Simulation summary

| Crystal | Symmetry | System | Method | Remark | Result |
|---|---|---|---|---|---|
| wurtzite gallium nitride | - | complex of an interstitial H atom and a Ca atom occupying a Ga lattice site, charge +1, spin 1/2, about C1 symmetry, nucleus: Ga with 4 N at 1.93 to 1.95 Å, 4.69 Å from the atom with the most spin | HSE06 | the sign means little, as η is near 1 | quadrupole coupling eQVzz/h of ⁶⁹Ga -6.01 MHz; field-gradient asymmetry η 0.99 |
| β-gallium oxide | C2/m | complex of a Sn atom occupying a Ga lattice site and a Li atom occupying a Ga lattice site, charge 0, spin 1/2, on the Ga site with 6 O at a mean 2.00 Å and the Ga site with 6 O at a mean 2.00 Å, about C1 symmetry, nucleus: Ga with 6 O at 1.93 to 2.05 Å, 2.05 Å from the atom with the most spin | PBEsol on HSE06 geometries | - | quadrupole coupling eQVzz/h of ⁶⁹Ga 13.8 MHz; net spin on the atom (in its Voronoi cell) -0.005 electrons |